Calculated properties

Task: estimate the HSE06 result for Ti₃In [Pm3̄m, no. 221] (remark: doubtful).
Answer: avg. Fermi velocity vF 2.780 10⁵ m/s

Task: estimate the HSE06 result for Sc2HfGa [P4/mmm] (remark: doubtful).
Answer: avg. Fermi velocity vF 3.680 10⁵ m/s

Q: What does PBEsol give for CdBiSb [P3m1, no. 156] (remark: doubtful)?
A: The avg. Fermi velocity vF is 7.935 10⁵ m/s.

Q: What does HSE06 give for Au₂AgAl [P4/mmm, no. 123] (remark: doubtful)?
A: The avg. Fermi velocity vF is 12.68 10⁵ m/s.